DFT results

Ca$_{2}$Pd$_{2}$Cu in Immm; PBEsol; electronic DOS in a window of about ±0.2 eV centered on the Fermi energy: 0.340 states/eV per atom; Voigt–Reuss–Hill shear modulus: 30.53 GPa; Young's modulus E in the Hill approximation: 80.69 GPa; VRH Poisson's ratio: 0.322; v$_{L}$ (polycrystal): 4.432 km s⁻¹; isotropic aggregate V$_{S}$: 2.273 km s⁻¹
Ti$_{2}$Cu$_{3}$Si in P6$_{3}$/mmc, (10$\bar{1}$0) surface plane, 4.2 Å slab; HSEsol; electronic DOS in a window of about ±0.2 eV centered on the Fermi energy: 0.380 states/eV per atom; spin polarization around the Fermi energy: 3.68 %
MoZn$_{3}$ in Pm$\bar{3}$m, (111) surface plane, 4.4 Å slab; HSE06 (remark: doubtful); electronic DOS in a window of about ±0.2 eV centered on the Fermi energy: 0.513 states/eV per atom
CaLa$_{2}$Ir in R$\bar{3}$m, (11$\bar{2}$0) surface plane, 8.3 Å slab; BEEF-vdW; electronic DOS in a window of about ±0.2 eV centered on the Fermi energy: 1.193 states/eV per atom